Computed values

r2SCAN+rVV10 run on Zr2Au3 in P4/nmm, No. 129, face: (1 1 0), rich: Au finished: surface energy of the lowest termination of (110) at the Au-rich limit = 1.64 J/m², work function of the lowest termination of (110) at the Au-rich limit = 4.35 eV